{"formula": "free pair of neutral beryllium and selenium atoms", "case": "head-on impact, CM-frame energies, lowest electronic state obtained", "xc": "scalar-relativistic LDA", "remark": "not checked against measurements", "distance of closest approach (at 1 eV) [Å]": 1.388, "distance of closest approach (at 3 eV) [Å]": 1.329, "distance of closest approach (at 10 eV) [Å]": 1.191, "distance of closest approach (at 30 eV) [Å]": 0.982, "distance of closest approach (at 100 eV) [Å]": 0.711, "distance of closest approach (at 300 eV) [Å]": 0.509}
{"formula": "amorphous ternary oxide containing gallium and zinc in a mole ratio of 1 to 5", "case": "Zn atom (bonded to 4 O at 1.94 to 2.02 Å), quenched structure 1, no defects", "xc": "r2SCAN with semicore states", "remark": "such values missed their lab check; a learned potential made the glass", "quadrupole coupling C_Q of ⁶⁷Zn [MHz]": -13.5}
{"formula": "the reaction RuO(C6H6)* → Ru(C6H6)* + O* on Ru(0001)", "xc": "RPBE//rev-vdW-DF2", "remark": "this method puts whole depositions too far uphill", "reaction energy (each species adsorbed separately) [eV]": -1.18}
{"formula": "polar o-ZrO2 co-doped on the cation sublattice with In (3.12%) and Ta (3.12%)", "case": "stress-free, one Zr30InTaO64 SQS, monodomain, 1 = long axis, 3 = polarization direction with fluorite as the nonpolar reference", "xc": "r2SCAN+rVV10", "remark": "not checked against measurements", "elastic constant C44 [GPa]": 87, "elastic constant C55 [GPa]": 88, "elastic constant C66 [GPa]": 125}
{"formula": "amorphous oxide with a metal composition of In:Ga:Zn = 5:1:6", "case": "O atom (neighbours Zn at 2.01 Å (which has 4 O), In at 2.14 Å (5 O), In at 2.23 Å (5 O), In at 2.32 Å (6 O)), quenched structure 4, no defects", "xc": "HSE06 ΔSCF on r2SCAN geometries", "remark": "not checked against measurements; a learned potential made the glass", "core-level O 1s binding-energy shift (relative to its element's mean in the defect-free film) [eV]": -0.22}
{"formula": "diamond cubic elemental silicon", "case": "vacancy-mediated carbon diffusion on the silicon sublattice, path: the lowest for long-range travel, charge 0", "xc": "HSE06", "remark": "a change of spin could lower the barrier", "migration barrier [eV]": 2.56}
{"formula": "second intermediate state on the reaction path for Ge–Si bond rupture by HF in water-solvated Ge(OH)3-SiH3 (cluster model for SiGe)", "case": "3 further explicit waters, etchant at 1 mol/L, associative path; at this point: with the bond broken and a new group on the center", "xc": "ωB97M-V/SMD//B3LYP-D4", "intrinsic atomic orbital charge on the central Ge [e]": 1.84, "intrinsic atomic orbital charge on the leaving Si [e]": -0.21, "Ge-F Wiberg bond order (new bond)": 0.63}
{"formula": "SiH3(NMe2) adsorbed on TiN(111), with a full layer of O in the places of the next N", "case": "molecular adsorption, coverage 1.08 nm⁻²", "xc": "r2SCAN+rVV10", "remark": "an idealized termination; a bond of the surface opens", "shortest bond from adsorbate N to surface Ti [Å]": 2.12, "largest change in Si-N bond length on adsorption [Å]": 0.091, "largest change in C-N bond length on adsorption [Å]": 0.040, "largest change in Si-H bond length on adsorption [Å]": -0.010}